| Formula | Case | Theory | Remark | Initial-state O 1s binding-energy shift (relative to its element's mean in the defect-free film) [eV] | Initial-state O 1s binding-energy shift (relative to the same atom without the defect) [eV] |
|---|---|---|---|---|---|
| low-density amorphous InGaZnO4 (5.53 g/cm³) | O atom (bonded to 2 In and 1 Zn; 2.25 Å from the defect) at an O vacancy holding one H (charge -1; as H on metal; the missing O was bonded to 3 In and 1 Zn; nearest metals In at 1.7 Å, Zn at 2.0 Å, In at 2.5 Å, In at 2.7 Å and In at 2.8 Å) | r²SCAN | not checked against measurements; a learned potential made the glass; it may ionize in a larger cell; metals trap two of the electrons, and in HSE06 such forms are almost never as stable as charge +1; without the cell's charged background, about 0.2 eV higher per unit of positive charge; with the core hole its sign may differ | -0.71 | -0.49 |